Task: estimate the HSE06 on r²SCAN geometries result for an O atom (bonded to 3 Zn at 1.84 to 1.92 Å) in amorphous Ga-Zn-O with Ga:Zn = 1:5 (quenched, defect-free, sample ID 4) (remark: such values missed their lab check; a learned potential made the glass).
Answer: nuclear quadrupole coupling constant C_Q of ¹⁷O 3.32 MHz

Task: estimate the LAK on r²SCAN geometries result for an O atom (bonded to 3 Ga; 3.14 Å from the defect) at interstitial H (charge +1; as a hydroxyl; nearest metals Ga at 2.4 Å, Ga at 2.5 Å, Ga at 3.0 Å, Ga at 3.1 Å and Ga at 3.2 Å) in a-Ga$_2$O$_3$ (remark: such values missed their lab check; a learned potential made the glass).
Answer: nuclear quadrupole coupling constant C_Q of ¹⁷O 5.78 MHz